First-principles data

NaMgSbCl$_6$ in P312
functional: DFT-r2SCAN
B$_0$: 24 GPa

wurtz-kesterite Ag$_2$FeSiS$_4$, spin-parallel state
functional: AM05
mean density of states in a window of roughly ±0.4 eV centred on E$_F$: 0.345 states/eV per atom
spin polarization near the Fermi level: -95.00 %
largest local magnetic moment (spin contribution): 3.259 Bohr magnetons

NiO (nickel oxide) in Fm-3m
functional: PBEsol+DMFT
maximum dynamically screened moment of a d shell in the paramagnetic state: 1.885 Bohr magnetons
largest instantaneous d-shell magnetic moment: 1.913 Bohr magnetons

PbAs in P6$_3$/mmc
functional: DFT-HSE06
computed E$_{gap}$: 0.00 eV